1. Ge₈SSe₃Te₄ (space group Pm, monoclinic), Bi_Te center (site 4 of 4), substituted fraction x = 1/8: DFT-HSE06 calculated widest gap near the Fermi level 0.522 eV, calculated gap between filled and empty levels 0.000 eV
2. In2GaAlN4 (space group P-42m), Pb substituting for Ga, 1 in 4: DFT-r2SCAN calculated widest gap near the Fermi level 0.984 eV, calculated gap between filled and empty levels 0.000 eV
3. HfSeH₂ (space group R3̄m, rhombohedral): HSE06+D3(BJ) calculated widest gap near the Fermi level 1.283 eV, calculated gap between filled and empty levels 1.283 eV
4. CuAlSTe (space group I212121), Cl substituting for S, 1 in 8: PBEsol+D3(BJ) calculated widest gap near the Fermi level 0.779 eV, calculated gap between filled and empty levels 0.000 eV